Crystal; Symmetry; Case; Method; Work function φ [eV]
Hf2TiSn2C2(0001) surface; R-3m; -; r²SCAN; 5.1
CsRe2O6; Cmmm; (150) surface; r²SCAN; 4.8
Nb3Pt2B7(0001) surface; P-3m1; -; r²SCAN; 5.5
BiTeSe4; P2/m; (011) surface; optB86b-vdW; 5.1
Nb2VAl; Fm-3m; (331) surface; r²SCAN+rVV10; 4.3
TaNi4IrCuTe2(1 0 0) surface; C2/m; spin polarisation off; r²SCAN; 4.1
NaCu4Zn5Sn2(2 0 1) surface; P4/mbm; -; r²SCAN; 3.8
La3Al(1 0 1) surface; I4/mmm; -; GGA-PBEsol; 2.7